Computed values

| formula | case | method | remark | energy relative to the polar form [meV per 10-atom cell] |
|---|---|---|---|---|
| CuInP2S6-type monolayer of CuInP2Se6 | in a form that is antipolar, with alternate rows of cells reversed, on the polar form's lattice | DFT-PBEsol | not checked against measurements | 6.9 |
| ML CuInP₂S₆ (CuInP₂S₆ prototype) | strain: +4% biaxial, structure: nonpolar, lattice: as in the polar phase | r2SCAN+rVV10 | not checked against measurements | 380.16 |